We ran GGA-PBEsol on strontium fluorotitanate in R-3m ((0001) biaxial strain, ε = -1.5%) and found that its strain energy is 2.574 meV per atom and its mean in-plane stress σ∥ (positive = tensile) is -2.259 GPa.

We ran PET-OMat-S (machine-learned potential) on Al3PAs2 in I-4m2 and found that its c44 is 53.36 GPa, its Poisson's ratio (Hill) is 0.258, its estimated Vickers hardness (empirical correlation) is 6.283 GPa, its longitudinal sound speed in the polycrystalline material is 6.307 km s⁻¹, its polycrystalline transverse sound velocity is 3.604 km s⁻¹ and its Debye temperature from elastic wave velocities is 421.6 K.